| compound | space group | case | method | remark | result |
|---|---|---|---|---|---|
| Co substituting for Mo at the coincidence interface of tetragonal MoSi2(110) with Si-terminated 3C-SiC(111) | - | solute on an Mo site, 1.3 Å from the interface, 0.71 nm²/solute, 4:9 matched surface cells, rotated 0.1°, SiC strained by -2%/-2.3% | r2SCAN | not checked against measurements; an idealized interface, with no sites tried inside the SiC | E_seg vs. substitutional solute in bulk MoSi2 (E_seg < 0: segregation favored) -1.74 eV |
| SiC | P63mc | (0001) cleavage through a layer of interstitial H, 4H, 6.1 H/nm² = 1 H per 2 primitive in-plane cells, charge-neutral supercell, cut across a 1.89 Å gap between atomic planes, Si termination on one face and C on the other | r2SCAN+rVV10 on r2SCAN geometries | not checked against measurements; may depend on the slab's thickness | relaxed ΔW_sep per H atom (bulk-to-surface E_seg, negative if embrittling) -4.93 eV; relative change in relaxed cleavage energy compared with the pristine crystal -64.7 %; ideal work of separation to form two relaxed surfaces 2.63 J/m² |
| amorphous In-Ga-Zn oxide (In:Ga:Zn = 1:4:1) | - | Zn atom (bonded to 4 O at 1.90 to 1.99 Å), defect-free, quenched sample 7 | HSE06 on r2SCAN geometries | such values missed their lab check; a learned potential made the glass | ⁶⁷Zn quadrupole coupling constant (C_Q) -16.9 MHz |
| surface dissociation step CH2C(C)C(C)CH2(ad) → 2 CH2CC(ad) on RuAl(110), Al/Ru termination | - | - | r2SCAN+rVV10//rev-vdW-DF2 | not checked against measurements; the slab's lower magnetic state isn't used | energy of reaction with all species adsorbed separately 0.52 eV |
| Ir(111)-(2×2)-O (θ = 1/4, fcc sites) | - | C atom (in C7H9; bonded to 3 C) of the adsorbed product of the step Ru(EtCp)2 → Ru(EtCp)* + EtCp*, coverage = 0.98/nm2 | PBEsol ΔSCF on r2SCAN+rVV10 geometries | its lab check passed, but had no case like this; the product may have lower forms | C 1s BE (vs. E_F, one-point calibration to experiment) 283.68 eV |
| dimethylaminosilane (DMAS) adsorbed on a bare Au(111) slab | - | non-dissociative adsorption, θ = 0.86 nm⁻² | r2SCAN+rVV10 | the real surface's reconstruction is left out | shortest bond from adsorbate N to surface Au 2.53 angstrom; maximum change in Si–N bond length upon adsorption 0.047 angstrom; maximum change in C–N bond length upon adsorption 0.020 angstrom |
| Hf | P63/mmc | vacancy-assisted La migration, substituting for Hf, as a complex with a vacant Hf site | optB86b-vdW on r2SCAN geometries | not checked against measurements | barrier to long-range 3D migration 1.11 eV; energy of the highest solute–vacancy exchange transition state above the lowest-energy solute–vacancy pair 0.08 eV; E_b(solute–vacancy), with E_b > 0 for attraction 0.48 eV |
| m-ZrO2 | - | complex formed by Cl incorporated on the O sublattice and Ga incorporated on the Zr sublattice (Cl_O–Ga_Zr), charge +1, spin 1/2, on the O site with 3 Zr at a mean 2.09 Å, about C1 symmetry, nucleus: Zr with 7 O at 2.06 to 2.37 Å, 2.11 Å from the atom with the most spin | r2SCAN on HSE06 geometries | this charge is never the stable one | ⁹¹Zr quadrupole coupling constant C_Q -33.4 MHz; spin density integrated over the atom's Voronoi cell -0.007 electrons |
| added nitrogen atom in amorphous TiSi | - | in one cell, at the most stable site, with nearby atoms Si 1.86, Ti 2.00, Ti 2.09, Ti 2.14, Ti 2.17, Ti 2.45 Å away | r2SCAN | a learned potential made the glass | frequency of the lowest of three localized N vibrations with the host held fixed 357 1/cm; N vibrational frequency (host atoms fixed, middle of three modes) 524 1/cm; nitrogen vibrational wavenumber in the fixed host (highest of three modes) 575 1/cm |
| hexagonal La2O3 | P-3m1 | complex formed by Ge incorporated on the La sublattice and an O interstitial (Ge_La–O_i), charge 0, spin 1/2, about C1 symmetry, nucleus: O with 1 O at 2.19 Å and 5 La at 2.49 to 2.88 Å, with the most spin | HSE06 | this charge is never the stable one | principal component of A(¹⁷O) with the smallest absolute value -0.45 MHz; ¹⁷O principal hyperfine coupling constant (middle by magnitude) -0.63 MHz; principal component of A(¹⁷O) with the largest absolute value -263 MHz; core-polarization contribution to the ¹⁷O isotropic hyperfine coupling constant 76.7 MHz |
| diffusion of the Ru self-interstitial along the coincidence interface of RuAl(110) with N-terminated TiN(111) | - | 13:21 heterointerface supercell, azimuthal angle 11.3°, misfit strain of 1.7% and -1.2% accommodated in TiN | RPBE | the same calculation in r2SCAN missed its lab check; an idealized interface; metastable, as the host can rebuild around the defect | point-defect segregation energy from bulk RuAl (negative if exothermic) -1.45 eV |
| (001)-oriented ferroelectric KNbO3 film (P4mm) sandwiched between short-circuited nickel-terminated NiAl(001) electrodes | - | 16 cation planes thick, ending in NbO2 below and KO above, CsCl-type NiAl strained to fit the film, abrupt single-domain model, polarized toward the top interface, reached by spontaneous reversal from the opposite polarity | r2SCAN+rVV10 | the same calculation in HSE06 missed its lab check; sensitive to the k-mesh; carriers spilled into the film in r2SCAN+rVV10, so barriers and fields reflect a pinned band edge, not the interface | electron Schottky barrier height with polarization pointing away from the interface 0.02 eV; electron Schottky barrier height with polarization pointing toward the interface -0.14 eV; hole barrier height for polarization directed away from the interface 1.96 eV; depth of the valence-band maximum below the electrode Fermi level (P toward the interface) 2.12 eV |
| Al2MgO4 spinel | - | K in an interstitial position (K_i) | HSE06 + a hydrogenic model with r2SCAN's band mass | a lower state may be missing; the host's gap may be too narrow; this method missed its lab check | ε(1+/0) − E_v 7.10 eV; donor ionization energy (1+/0) 0.08 eV |
| β-Ga2O3 | - | complex formed by S incorporated on the O sublattice and H in an interstitial position (S_O–H_i), O site, CN = 3 (Ga), d_avg = 1.91 Å, M = 1 μB (q = +2), 0 μB (q = +1) | HISS | one charge is never the lowest (negative U); the pair isn't bound at some charges; such values missed their lab check | emission FWHM at 0 K for electron capture in charge state +2 0.52 eV |
| SiH3N(CH3)2 on the Ni/Si-terminated (111) facet of NiSi after preadsorption of 1.9 Cp rings per nm² | - | slab cell with a surface area of 1.54 nm² | r2SCAN+rVV10//rev-vdW-DF2 | the same calculation in rev-vdW-DF2 missed its lab check on clean surfaces; an adsorbed state may be short-lived | adsorption energy, with more negative values meaning stronger binding -0.87 eV |
| vapor-phase conversion of SiH2ClCH3 and AlH3 into SiH3Cl and AlH2(CH3) by exchange of ligands | - | - | PBE0-D3(BJ)//ωB97X-D3(BJ) | not checked against measurements | singlet TS enthalpy relative to isolated reactants (T = 298 K) 61.5 kJ/mol |
| Mg-doped AlAs (F-43m, 3.4×10²⁰ cm⁻³, 1.56% of Al sites substituted) | - | neutral dopants in a periodic supercell, undoped r2SCAN lattice parameters, without SOC | LAK on r2SCAN geometries | not checked against measurements | calculated undoped band-gap energy E_g0 2.168 eV |
| nitrogen on the oxygen site with added hydrogen near the interface of a-Al2O3 on a-In3GaZn2O8 | - | depth in a-In3GaZn2O8 = 6.9 Å, relative to interface 1 | TASK | one site in one model; a metastable level in HSE06; the glass itself may hold the carrier; includes a wider rearrangement of the stack; the same calculation in HSE06 missed its lab check | E(+4/+3) − E_V, with E_V of amorphous In3GaZn2O8 0.71 eV |
| amorphous InGaZnO4 with 6.9 OH groups/nm² | - | Zn atom (bonded to 2 C, and to O of the surface) of intact adsorbed ZnEt2, coverage = 0.43/nm2 | PBEsol ΔSCF on r2SCAN+rVV10 geometries | its lab check passed, but had no case like this; one small patch, and a learned potential made the glass; the surface is metastable, as it has a lower form; its calibration, in a metal, may not carry over | E_B(Zn 2p3/2) (adsorbate-free surface E_vac = 0, calibrated to one experimental line) 1026.33 eV |
| AlNi | Pm-3m | F at a vacancy of Ni near Ni on Al's site | PBEsol + defect scattering theory | not checked against measurements; another form has nearly the same energy | residual resistivity per atomic percent in the dilute limit 13.9 μΩ cm per at.% |
| a 4-layer stack of GaS in AbbA CaaC AbbA BaaB stacking | - | sites lettered from the bottom, anions in capitals | r2SCAN+rVV10 | not checked against measurements | interlayer binding energy per interface 15.58 meV Å⁻²; potential step ΔV (upper minus lower vacuum) -0.5 mV; out-of-plane dipole moment per unit area P_2D (positive upward) -0.004 pC/m |
| interstitial O near the interface of SiO2 on 4H-SiC(1-100) | - | 1.8 Å into the 4H-SiC from interface 2, bonded to 1 C + 1 Si at charge +2, bonded to 3 Si at charge -2 | HISS | one site in one model; includes a wider rearrangement of the stack; the defect moves or rebonds away from this site; the same calculation in HSE06 missed its lab check | effective correlation energy U for defect charge q = +1 0.36 eV; effective correlation energy U for defect charge q = 0 5.58 eV; effective correlation energy U for defect charge q = -1 -3.00 eV |
| 2H-AlN | - | Mn incorporated on the Al sublattice (Mn_Al), charge +2, spin 1, about C3v symmetry, nucleus: Al with 4 N at 1.86 to 2.00 Å, 3.1 Å from the atom with the most spin, mean of 3 alike | HSE06 | the isotropic part lacks core polarization | isotropic hyperfine parameter a for ²⁷Al 7.37 MHz; axial part b of the aluminum-27 hyperfine interaction (A∥ = A_iso + 2b) 1.15 MHz |
| decomposition of CH3CH(CH3)OH* into CH3CH(CH2)OH* and H* over Rh(111) with MeCp preadsorbed at 1.9 × 10¹⁴ cm⁻² | - | slab cell with a surface area of 1.57 nm² | harmonic transition-state theory on rev-vdW-DF2 | this method missed its lab check on clean surfaces' barriers; any barrier to entering the layer is left out; may be too fast, as any rise to the separated fragments isn't counted | log10 γ (reaction probability per gas-phase collision with the surface, no blocking by the layer, 300 °C) -3.5 |
| Si-I | - | complex formed by a substitutional As dopant and N in an interstitial position (As_Si–N_i), net magnetization 1 μB (q = +1), 0 μB (q = 0) | DD-r2SCAN | one charge is never the lowest (negative U); from an extrapolated curve; such barriers missed their lab check, and real ones can be far lower | Marcus barrier for conduction-band electron capture by the +1 charge state 0.34 eV; E_b (Marcus), hole capture, q = 0 0.05 eV |
| polar orthorhombic (Pca21) Hf0.5Zr0.5O2 with Ca on 6.25% of the cation sites and compensating vacancies on 3.12% of the O sites | - | (111) film at 0% biaxial strain, one quasi-random Hf15Zr15Ca2O62 cell, uniform polarization reversal through the tetragonal structure | LDA | the same calculation in r2SCAN+rVV10 missed its lab check; the tetragonal structure is distorted; real films switch at far lower fields | intrinsic switching field from the maximum slope of the energy path, forward 12.0 MV/cm; E_c (intrinsic, max. path slope, backward) 9.7 MV/cm |
| amorphous HfO2 on single-layer MoS2 | - | O atom (bonded to 2 Hf at 1.91 to 1.97 Å with an angle of 122°; 2.3 Å from the defect's centre; 1.2 Å into the amorphous HfO2 from the interface) at an O vacancy (charge +2; 3.1 Å into the amorphous HfO2 from the interface) in a stack | HSE06 ΔSCF on HSE06+D3(BJ) geometries | atoms' shifts narrowly missed their lab check; one small model of the interface | O 1s binding energy shift with respect to the same atom without the defect 1.04 eV |
| Mo | Im-3m | interstitial-interstitial C–O complex, supercell, N_sites = 108 | r2SCAN | not checked against measurements; the interaction reaches far, so further shells and periodic images may matter; only an order of magnitude, with no vibrational entropy | log10 of the equilibrium association constant K = [XY]/([X][Y]) in dilute solution at 100 °C (pair and free-solute concentrations per host atom) 6.9; log10 of the equilibrium association constant K = [XY]/([X][Y]) in dilute solution at 400 °C (pair and free-solute concentrations per host atom) 4.2 |
| bare tetragonal SrTiO3(001), SrO-ended | - | ordered monolayer of the thiol C6H6S (R-SH → RS* + H*, R = phenyl, H* on a surface anion), 2-molecule cell, 2.2 molecules/nm² | rev-vdW-DF2 | this kind of calculation missed its lab check; such tilts were far too large | average chain tilt angle with respect to the surface normal 80.5 degrees |
| atomic H adsorbed on Si-terminated IrSi(011) (axes b < a < c) precovered with 5.1 F per nm² | - | slab cell with a surface area of 1.57 nm² | optB88-vdW//rev-vdW-DF2 | the same calculation in rev-vdW-DF2 missed its lab check on clean surfaces | reaction energy of formation from gaseous H2 -0.52 eV; adsorption energy penalty vs. the clean surface (positive = weaker binding) -0.24 eV |
| zircon-type HfSiO4 | - | complex formed by Ti incorporated on the Hf sublattice and a Hf vacancy defect (Ti_Hf–Vac_Hf), charge -2, atom: Ti with 7 O at 1.83 to 2.16 Å, part of the defect | HSE06 ΔSCF on r2SCAN geometries | such values missed their lab check, which had only other elements | Ti 2p core-level binding energy shift relative to substitutional Ti on the Hf site in charge state 0 -0.88 eV |
| HF2⁻-induced Ge–Ge cleavage of GeH2(GeH3)-GeH3 in water (cluster model for Ge) | - | extra explicit H2O: 2, etchant: 1 mol/L, pathway: direct, no adduct | ωB97M-V/C-PCM//B3LYP-D4 | this method missed its lab check; a lower path may exist; ωB97M-V's barriers for Ge and SiGe are far above those from measured etch rates | overall free-energy barrier ΔG‡ (25 °C, largest climb from the reactants or any earlier minimum) 152.9 kJ/mol; base-10 logarithm of the per-bond Eyring rate in s⁻¹ at 25 °C and an etchant concentration of 1 mol L⁻¹ -14.0 |